- breaking of the Sc-N bond in a cluster model of ScN, ScF2(H2O)-NHSc(OH)2(H2O), on reaction with F⁻ in the aqueous phase, 3 extra explicit H2O, [etchant] = 1 M, incoming ligand coordinates to the metal first: ωB97M-V/SMD//B3LYP-D4 (remark: this method missed its lab check; includes the metal's uptake of water; the metal may hold too few waters; forms with a further bridge, which can be much lower, were left out) Gibbs energy of the reactant complex relative to the separated reactants (25 °C) -69.1 kJ/mol, Gibbs energy of the first transition state relative to the separated reactants (Sc-F forms, 25 °C) -35.4 kJ/mol, Gibbs energy of the intermediate relative to the separated reactants (with the bond whole and a new group other than water on the metal, 25 °C) -93.4 kJ/mol, Gibbs energy of the second transition state relative to the separated reactants (Sc-N breaks and H transfer, 25 °C) -46.2 kJ/mol, Gibbs energy of the product complex relative to the separated reactants (25 °C) -156.1 kJ/mol
- acid-mediated (H3O⁺) hydrolytic rupture of the Ge–O bond in the oxidized-SiGe model compound Ge(OH)3-OSiH3 in water, no further explicit waters, etchant at 1 mol/L, associative path: ωB97M-V/C-PCM//B3LYP-D4 (remark: this method missed its lab check; with so few waters the separated reactants lie too high, so the etchant seems too reactive) Gibbs energy of the reactant complex relative to the separated reactants (25 °C) -6.3 kJ/mol, Gibbs energy of the first transition state relative to the separated reactants (Ge-O forms and H transfer, 25 °C) 35.2 kJ/mol, Gibbs energy of the intermediate relative to the separated reactants (adduct, 25 °C) -2.4 kJ/mol, Gibbs energy of the product complex relative to the separated reactants (25 °C) 10.8 kJ/mol